Simulation summary

Calculations on the reaction CH3CH2OH* → CH2CH2OH* + H* on Ru(0001) precovered with 1.3 cod per nm² (1.59 nm² cell, cod: 1,5-cyclooctadiene) with harmonic transition-state theory on RPBE//rev-vdW-DF2 (remark: the reactant is unbound in this method, so this means little) yield a log10 of the forward rate constant in s⁻¹ (200 °C) of 3.5, a log10 of the forward rate constant in s⁻¹ (300 °C) of 5.0 and a log10 of the forward rate constant in s⁻¹ (400 °C) of 6.0.
With BEEF-vdW on rev-vdW-DF2 geometries, we obtain for an ordered monolayer of the aminosilane C8H21NSi (O-H* + R-SiMe2(NMe2) → O-SiMe2R* + HNMe2, R = butyl) on hydroxylated α-Al2O3(1-102), with 4.1 terminal OH and 4.1 bridging OH per nm² (remark: not checked against measurements; a small difference, which magnifies errors) a reaction energy per added molecule (on going from 2.05 to 2.74 per nm², negative if favourable) of -0.5 eV.
With harmonic transition-state theory on rev-vdW-DF2, we obtain for the elementary step Ni(NO)* → Ni* + NO* on the Al-terminated NiAl(100) slab (remark: this method missed its lab check on barriers) a log10 of the forward rate constant in s⁻¹ (200 °C) of 3.2, a log10 of the forward rate constant in s⁻¹ (300 °C) of 4.9, a log10 of the forward rate constant in s⁻¹ (400 °C) of 6.0 and a log10 of the backward rate constant in s⁻¹ (300 °C, per site at unit coverages) of -5.6.
Calculations on the V_Al–Br complex in RhAl (space group Pm3̄m) (Br coordination: 8 Rh + 6 Al) with RPBE on rescaled r2SCAN geometries (remark: not checked against measurements; the small cell strains the interstitial, raising its energy) yield a binding energy of interstitial Br to the vacancy (positive if they attract, without zero-point energy) of 5.33 eV and a binding energy of interstitial Br to the vacancy (positive if they attract, with zero-point energy from r2SCAN) of 5.35 eV.